BaMgIn3 intermetallic (I-4m2), ε_biax = +0.5% in the (001) plane by vdW-DF-C09 => atomic volume 29.1 Å³/atom
Sc3Ga2N5 (C2/m) by PET-MAD-S 1.6 (machine-learned potential) (remark: without LO-TO splitting) => highest-frequency Γ mode without LO–TO splitting 648 cm^-1